r²SCAN run on amorphous InGaZnO_x (In/Ga/Zn molar ratio 3/1/2), 24 Zn atoms, defect-free, quenched sample 4 (remark: not checked against measurements; a learned potential made the glass) finished: standard deviation over atoms of the initial-state Zn 1s shift = 0.25 eV, lowest initial-state Zn 1s binding-energy shift (relative to their mean) = -0.70 eV, highest initial-state Zn 1s binding-energy shift (relative to their mean) = 0.37 eV
r²SCAN run on amorphous Ga-Zn oxide (Ga:Zn = 1:2), 48 Zn atoms, defect-free, quenched sample 2 (remark: not checked against measurements; a learned potential made the glass) finished: standard deviation over atoms of the initial-state Zn 1s shift = 0.25 eV, lowest initial-state Zn 1s binding-energy shift (relative to their mean) = -0.66 eV, highest initial-state Zn 1s binding-energy shift (relative to their mean) = 0.73 eV